DFT results

Task: estimate the PBE0-D3(BJ)/SMD//B3LYP-D4 result for the wet-chemical oxidation of the Ge-Ge bond in a GeHF2-GeH3 cluster representing germanium by aqueous HO2⁻ (with 3 extra water molecules treated explicitly, 1 mol L⁻¹ etchant, oxidation via a multistep mechanism) (remark: this method missed its lab check; the change with temperature is unreliable; ωB97M-V's barriers for Ge and SiGe are far above those from measured etch rates).
Answer: log10 of the Eyring rate per bond in s⁻¹ (80 °C, 1 mol/L of etchant) 1.1

Task: estimate the r²SCAN ΔSCF on r²SCAN+rVV10 geometries result for a surface Al atom (bonded to 3 O, and to Cl of the adsorbate; 0.5 Å above the adsorbate-free surface's top heavy atom) beside the adsorbed product of the step SiMe3Cl → SiMe3* + Cl* on bare α-Al2O3(0001) (coverage 0.73 per nm²) (remark: its lab check passed, but had no case like this; the product may have lower forms).
Answer: core-level Al 2p3/2 binding-energy shift (relative to the substrate's own line) -0.80 eV, initial-state part of the Al 2p3/2 shift (relative to the substrate's own line) -1.10 eV and final-state (screening) part of the Al 2p3/2 shift (relative to the substrate's own line) 0.30 eV